formula, symmetry, theory, cell volume per atom [Å³/atom]
cubic Ba₁₂Au₆Al, "Im3̄, No. 204", DFT-r2SCAN, 40.7
Rb3Ce(AsO4)2, P-3m1, r2SCAN+U, 18.1
hexagonal Y₃Mg₃Ir₂Ag, "P6̄2m, No. 189", DFT-r2SCAN, 21.3
YSc2Zr, Amm2, DFT-r2SCAN, 26.0